compound  space group  method  formation energy [eV/atom]  experiment
MgV2O4  P2_1/c, #14  r²SCAN+U  -2.58  -
CrAlGe  Fdd2, #43  r²SCAN  -0.05  -
Ca2AsF  Pmmn, #59  r²SCAN  -2.42  -
KLaCrOsO6  F-43m, #216  r²SCAN  -2.28  -
BaFe2SeS3  Cm  r²SCAN  -1.13  -
Zr3FeAl3Si2  P-62m, #189  r²SCAN  -0.64  -
β-SbO2  -  r²SCAN  -1.50  Sb2O4 (phase not stated): formation enthalpy = -907.5 kJ/mol, or -1.568 eV/atom (298 K)
V2CrRuP4  Cmce  r²SCAN  -0.69  -